First-principles data

compound; system; functional; E[S = 3/2] − E[S = 1/2] [kJ mol⁻¹]
gaseous CuTi2(OiPr)9Cl; from the crystal structure (P-1, Z = 2, primitive cell); r²SCAN on an unrelaxed geometry taken from a crystal; 311